Co₄B₆O₁₃ in I4̄3m
functional: r2SCAN+U
B/G: 2.10
longitudinal wave speed c_L: 8.95 km/s
sound velocity v_T (shear mode): 4.83 km/s
Debye velocity: 5.39 km/s
Debye temperature θ_D: 768 K
κ_ph,min: 2.4 W/mK

Y2MgRu2 in C2/c
functional: r²SCAN
closest Ru–Ru contact distance: 2.43 angstrom
NN Mg–Ru separation: 2.72 angstrom
NN Y–Ru separation: 2.94 angstrom

LaBiO4 in C2/c
functional: r²SCAN
NN Bi–O separation: 2.03 angstrom
NN La–O separation: 2.42 angstrom

HfZr₂Pd₅ in Pbam
functional: r²SCAN
volume-specific absorption cross-section σ_abs/V of a small sphere in H₂O (400–700 nm): 16 μm²/μm³
volume-specific absorption cross-section σ_abs/V of a small sphere in H₂O (700–1350 nm): 5.7 μm²/μm³

Ti₃WB₄ in Pm
functional: r²SCAN
remark: metallic, and in good metals electrons carry most of the heat
B/G: 1.19
longitudinal wave speed c_L: 8.50 km/s
sound velocity v_T (shear mode): 5.35 km/s
Debye velocity: 5.89 km/s
Debye temperature θ_D: 804 K
κ_ph,min: 2.2 W/mK

Ba₂MgUS₆ in P2₁/c
functional: r2SCAN+rVV10
centroid of the occupied S 3p PDOS (E_VBM = 0): -1.76 eV

C₁₄H₁₁Br₂Cu₂N₅ in P1̄
functional: r2SCAN+rVV10 shifted to the HSE06 gap
calculated onset energy in excess of the band gap E_g: 0.02 eV
lowest photon energy with direct absorption coefficient α_dir ≥ 10 μm⁻¹: 2.58 eV
absorption coefficient at 589 nm from direct transitions: 6.3 per μm
theoretical maximum power conversion efficiency of a 0.5 μm thick solar cell from direct absorption: 30.0 %

Y₂CF in P2/m
functional: r²SCAN
zz component of the F electric-field-gradient tensor in its principal axis system: -1.65 ×10²¹ V/m²
asymmetry parameter of the electric field gradient at F: 0.24

Pd₅CuSb in P4/mmm
functional: r²SCAN
cell volume per atom: 16.3 Å³ per atom

MgMnPt₂ in P4/mmm
functional: r2SCAN+SOC
magneto-crystalline anisotropy energy density K_MCA: -1.01 MJ/m³
magnetic anisotropy ΔE: -0.38 meV per magnetic atom

Na₂LiTlCl₄ in Cmcm
functional: r2SCAN+rVV10
electron effective mass m_n* (density of states): 2.5 m0
conduction band effective density of states N_c at 300 K: 9.7e+19 per cm³
energy separation to the next conduction band: 0.04 eV
hole effective mass: 3.9 m0
hole DOS effective mass: 6.6 m0
hole effective density of states (Nv) at 300 K: 4.2e+20 per cm³

NiNbO₄ in I4₁md
functional: r2SCAN+U
NN Ni–O separation: 1.91 angstrom
NN Nb–O separation: 1.93 angstrom